wurtzite GaP [P63mc], +1.5% biaxial strain in the (11-20) plane | PET-MAD-S 1.6 (machine-learned potential) | strain energy 4.948 meV per atom | average in-plane stress (σ<sub>xx</sub> + σ<sub>yy</sub>)/2 (tensile > 0) 2.558 GPa
rhombohedral Al<sub>2</sub>NP [R3m, #160], biaxial ε<sub>∥</sub> = +1%, (11-20) plane | PET-OMat-S+D3(BJ) (machine-learned potential) | strain energy 2.604 meV per atom | average in-plane stress (σ<sub>xx</sub> + σ<sub>yy</sub>)/2 (tensile > 0) 2.702 GPa
monoclinic Ba<sub>4</sub>InNbO<sub>8</sub> [C2/m, #12], biaxial ε<sub>∥</sub> = +2%, (100) plane | r²SCAN | strain energy 7.123 meV per atom | average in-plane stress (σ<sub>xx</sub> + σ<sub>yy</sub>)/2 (tensile > 0) 3.522 GPa
Ni4ZnO5 [Immm], +2% biaxial strain in the (001) plane | rigid-ion Morse (force field) | strain energy 8.481 meV per atom | average in-plane stress (σ<sub>xx</sub> + σ<sub>yy</sub>)/2 (tensile > 0) 7.200 GPa
trigonal B<sub>2</sub>NP [P3m1, #156], uniaxial strain ε = -0.5% along [1-100] | DFT-LDA | strain energy 0.314 meV per atom | σ (uniaxial, tension positive) -2.361 GPa
rhombohedral ordered Ga<sub>0.2</sub>Al<sub>0.8</sub>As [R3m, #160], uniaxial strain ε = -1.2% along [0001] | PET-OMat-S (machine-learned potential) | strain energy 1.223 meV per atom | σ (uniaxial, tension positive) -1.419 GPa
rhombohedral ScInGa<sub>2</sub>O<sub>6</sub> [R3, #146], uniaxial strain ε = -2% along [1-100] | SevenNet-0 (machine-learned potential) | strain energy 2.747 meV per atom | σ (uniaxial, tension positive) -3.903 GPa
rhombohedral Zn<sub>2</sub>SnSiO<sub>6</sub> [R3, #146], biaxial ε<sub>∥</sub> = +1.6%, (0001) plane | rigid-ion Morse (force field) | strain energy 6.741 meV per atom | average in-plane stress (σ<sub>xx</sub> + σ<sub>yy</sub>)/2 (tensile > 0) 6.465 GPa